{"formula": "Co at the Σ3 (112)[1-10] symmetric tilt grain boundary in fcc Ir", "case": "substituting for Ir, 2.76 solute atoms per nm²", "xc": "LDA", "remark": "the functionals differ on the solute's moment", "μ(Co solute) [Bohr magnetons]": 0.86}
{"formula": "Co on the Si sublattice at the (101) twin in C54 TiSi2", "case": "2.49 solute atoms per nm², with a the shortest axis and c the longest", "xc": "r²SCAN", "remark": "the functionals differ on the solute's moment", "μ(Co solute) [Bohr magnetons]": 1.56}
{"formula": "Co solute at the fcc Cu Σ3 (112)[1-10] STGB", "case": "substituting for Cu, 6.39 solute atoms per nm²", "xc": "LDA", "remark": "the solute's site lies off the boundary plane", "μ(Co solute) [Bohr magnetons]": 1.37}